First-principles data

| Formula | Space group | Case | Theory | Remark | Result |
|---|---|---|---|---|---|
| reconstructed bare m-HfO2 (001), with O swapped for 2 Br at 0.9 nm⁻² | - | recoil ejection of Br from the surface, Br atom 0.69 Å below the topmost atom, with 3 Br-Hf bonds to the surface, 6.328 eV recoil along the outward surface normal, 1.06 nm² cell, 0 K, single trajectory | r2SCAN molecular dynamics | - | kinetic energy of the Br along the normal (at 136.81 fs) 1.13 eV |
| N on O's site near the interface of amorphous Al2O3 on amorphous InGaZn4O7 | - | 2.2 Å into the amorphous InGaZn4O7 from interface 1, at a site bonded to 4 Zn | HSE06 hybrid DFT | one site in one model; a metastable level; includes a wider rearrangement of the stack; not converged with the cell's size; this method missed its lab check | transition level above valence band of amorphous InGaZn4O7 (+3/+2) 1.22 eV; transition level below conduction band of amorphous InGaZn4O7 (+3/+2) 1.26 eV; transition level above valence band of amorphous Al2O3 (+3/+2) 1.01 eV; transition level below conduction band of amorphous Al2O3 (+3/+2) 4.43 eV |
| rearranged form of bare C54-TiSi2(001), after adsorbing 3.8 I per nm² | - | reaction HI(g) → I(surface) + 1/2 H2(g), 1.57 nm² cell | RPBE//r2SCAN+rVV10 | not checked against measurements; a rebuilt layer, which a real surface needn't reach; r2SCAN+rVV10's magnetism here may be an artefact | mean reaction energy (from zero up to this coverage) -1.43 eV |
| 4H-SiC | P63mc | vacancy of Si next to interstitial H, in its lowest form at each charge | HSE06 hybrid DFT | not checked against measurements | lowest principal value of the elastic dipole (positive if it expands the crystal) (charge 0) 3.9 eV; middle principal value of the elastic dipole (positive if it expands the crystal) (charge 0) 6.3 eV; highest principal value of the elastic dipole (positive if it expands the crystal) (charge 0) 7.2 eV |
| TaN | P-6m2 | cleavage through a sheet of Mo on Ta sites in the (10-10) plane, WC-type structure, 2.95 Mo per nm² or 1 per 4 primitive cells of the plane, neutral cell, cut between atomic planes 1.70 Å apart, with N outermost on one side and Ta on the other, with Mo on the relaxed surface after cleaving, on the side cut with Ta outermost | r2SCAN meta-GGA | r2SCAN probably overstates the clean faces' magnetism | Bader charge of Mo 0.97 e; shortest Mo-N distance 2.124 Å; height of Mo above the outermost host atom -0.51 Å |
| amorphous SiO2 with 4.1 OH per nm² | - | band of the symmetric C-H stretch of CH2 bonded to C and N (2 modes per cell) at the reacting site after the step O-H* + SiMe3(NEt2) → O-SiMe2(NEt2)* + CH4, 1.5 nm² cell | DFT (PBEsol) | such values missed their lab check in r2SCAN+rVV10; one small patch, and a learned potential made the glass; the product may have lower forms | harmonic wavenumber (intensity-weighted mean) 2931 cm-1 |
| zirconium disilicide | No. 63 | tungsten substituting for zirconium (W_Zr) | r2SCAN meta-GGA | not checked against measurements | solution energy (against bulk W and bulk Zr) 2.96 eV |
| Cl at a subsurface interstitial site of Ti(0001) | - | 1.9 Cl nm⁻², minimum-energy subsurface site no deeper than 2.15 Å | RPBE on rescaled rev-vdW-DF2 geometries | the same calculation in rev-vdW-DF2 missed its lab check on pure metals; magnetic, but relaxed without spin | absorption energy (Cl taken from gaseous HCl minus ½ H2, negative if exothermic) 1.01 eV; energy relative to Cl on the surface 3.43 eV |
| amorphous In-Zn-O with In:Zn = 1:5 | - | Zn atom (with a share of the trapped electrons; neighbours O at 1.95, 1.95 and 2.07 Å; nearest metal In at 2.68 Å; 1.95 Å from the defect) at an O vacancy (charge 0; the missing O was bonded to 2 In and 2 Zn; nearest metals In at 1.2 Å, Zn at 2.0 Å, In at 2.5 Å, Zn at 2.7 Å and Zn at 3.6 Å) | r2SCAN ΔSCF | not checked against measurements; a learned potential made the glass | core-level Zn 2p binding-energy shift (relative to its element's mean in the defect-free film) -0.01 eV |
| amorphous In-Ga-Zn oxide (In:Ga:Zn = 10:1:1) | - | O atom (bonded to 2 In and 1 Ga; 3.40 Å from the defect) at an O vacancy (charge +2; the missing O was bonded to 2 In and 1 Zn; nearest metals Zn at 1.7 Å, In at 2.5 Å, In at 2.6 Å, In at 3.4 Å and In at 3.5 Å) | HSE06 on r2SCAN geometries | such values missed their lab check; a learned potential made the glass | quadrupole coupling C_Q of ¹⁷O 4.79 MHz |
| hexagonal La2O3 | P-3m1 | Co on La's site, net spin 3 μB at charge -1 and 2 μB at charge -2, in a metastable form at charge -1 | DD-r2SCAN | it has rearranged away from the named sites; from an extrapolated curve; such values missed their lab check | relaxation energy (charge -2, from the geometry of charge -1) 1.59 eV |
| polar orthorhombic HfO2 (space group Pca2_1) with 3.12% of the cations replaced by Ca and 3.12% by W | - | zero external stress, single Hf30CaWO64 SQS cell, concerted ferroelectric switching via tetragonal geometry | DFT-LDA | not checked against measurements | energy of the reversed state relative to the start, with the dopants left in place -2.9 meV per formula unit; spontaneous polarization (half the charge switched along c) 56.5 μC/cm² |
| perovskite SrZrO3:Mg,La (1 Mg_Zr + 2 La_Sr per 8 f.u.) | - | minimum-energy configuration among those sampled, fully optimized, P1 symmetry, a ≤ b ≤ c in pseudocubic notation | DFT-LDA | the same calculation in PBEsol on the r2SCAN+rVV10 structure missed its lab check | optical permittivity along a 4.62; optical permittivity along b 4.68; optical permittivity along c 4.69 |
| zinc-blende SiGe | F-43m | vanadium (V, which isn't a vacancy) on Si's site, an ordered alloy, charge -1, spin 1, about Td symmetry, nucleus: Ge with 4 Si at 2.39 to 2.40 Å, 6.06 Å from the atom with the most spin, mean of 12 alike | DD-PBE0 on HSE06 geometries | the isotropic part lacks core polarization | isotropic ⁷³Ge hyperfine coupling a 0.83 MHz; axial ⁷³Ge hyperfine coupling b (A∥ = a + 2b) 0.10 MHz |
| boron nitride | No. 216 | complex formed by carbon substituting for boron and a hydrogen interstitial defect (C_B–H_i), charge -1, spin 1/2, about Cs symmetry, nucleus: B with 4 N at 1.48 to 1.58 Å, 2.8 Å from the atom with the most spin, mean of 2 alike | HSE06 hybrid DFT | this charge is never the stable one; in a test radical the isotropic part was over 25% off the all-electron value | principal ¹¹B hyperfine value (smallest in size) -5.90 MHz; principal ¹¹B hyperfine value (middle in size) -8.92 MHz; principal ¹¹B hyperfine value (largest in size) -11.6 MHz; core-polarization part of the isotropic ¹¹B hyperfine coupling -0.05 MHz |
| Ti-decorated Σ3 (112)[1-10] coherent twin boundary of bcc W | - | substitutional at W site, 1.36 solute atoms/nm² | PBEsol + Landauer transport | the same calculation in r2SCAN missed its lab check on pure metals' clean boundaries; the solute hardly binds there; the solute's site lies off the boundary plane; the functionals differ widely on the added resistance; may not be converged | specific resistance added to the clean boundary's 0.074 fΩ m²; specific resistance 1.04 fΩ m²; mean electron reflection probability 48.9 %; Landauer conductance per area 0.4713 ×10¹⁵ S/m² |